A neutral Pt interstitial in PtRb2As2 [C2/c] (30-atom host supercell) was studied in GGA-PBEsol, where its theoretical ε(lowest unoccupied) − ε(highest occupied) equals 0.140 eV. A Pd dopant on an In site in B1 InN (dopant: Pd, 12.5%) was studied in HSE06 (remark: doubtful: a missing or small moment may come from starting with too little spin, or none), where its theoretical ε(lowest unoccupied) − ε(highest occupied) equals 0.000 eV. A Nb dopant on a Cr site in CrCoMgS4 [Imma] (sublattice concentration 1/4) was studied in sX-LDA, where its theoretical ε(lowest unoccupied) − ε(highest occupied) equals 0.000 eV, its total spin moment per cell equals 11 Bohr magnetons and its maximum local spin moment equals 3.528 Bohr magnetons. A neutral As vacancy (site 2 of 2) in Al5GaAs2Sb4 [P3m1] (48-atom host supercell) was studied in optB88-vdW (remark: doubtful: the moment doesn't fit the electron count, so bands are partly filled on this k-mesh), where its theoretical ε(lowest unoccupied) − ε(highest occupied) equals 0.000 eV.